Within B3LYP-D4/C-PCM with no outer waters, the aqueous [ScF(OH)(H2O)4]⁺ ion (octahedrally coordinated, singlet spin state) is found to have a maximum harmonic vibrational wavenumber of 3840 cm-1. Within B3LYP-D4/C-PCM with no outer waters, the water-solvated [Si(C2H5O2)(OH)3] complex (tetrahedral, singlet, ligand bound by 1 alcohol O, protonated at alcohol O; ligand, in any protonation state: ethylene glycol) is found to have a maximum harmonic vibrational wavenumber of 3815 cm-1. Within B3LYP-D4/C-PCM with no outer waters, [Ni(SO4)2(H2O)4]²⁻ in aqueous solution (octahedral, triplet, ligand bound by 2 sulfuryl O; ligand, in any protonation state: sulfate) is found to have a maximum harmonic vibrational wavenumber of 3804 cm-1. the aqueous [MnF(H2O)5]⁺ ion (spin-5/2 octahedral complex) was studied in B3LYP-D4/C-PCM with no outer waters, where its maximum harmonic vibrational wavenumber equals 3834 cm-1. aqueous [Au(C6H5N3)(H2O)3]³⁺ (square planar, singlet, ligand bound by 1 ring N, protonated at ring N; ligand, in any protonation state: benzotriazole) was studied in B3LYP-D4/C-PCM with no outer waters, where its maximum harmonic vibrational wavenumber equals 3701 cm-1. Within B3LYP-D4/C-PCM with no outer waters, the water-solvated [PtCl2(H2O)2] complex (square planar, spin multiplicity 1) is found to have a maximum harmonic vibrational wavenumber of 3762 cm-1. Within B3LYP-D4/C-PCM with no outer waters, [MoO2(C3H2O4)(OH)(H2O)]− in water (distorted octahedral, singlet, ligand bound by 2 carboxyl O; ligand, in any protonation state: malonate) is found to have a maximum harmonic vibrational wavenumber of 3828 cm-1. Within B3LYP-D4/C-PCM with no outer waters, the water-solvated [Ag(HSO4)(H2O)3] complex (roughly tetrahedral, singlet, ligand bound by 1 sulfuryl O, protonated at sulfuryl O; ligand, in any protonation state: sulfate) is found to have a maximum harmonic vibrational wavenumber of 3829 cm-1.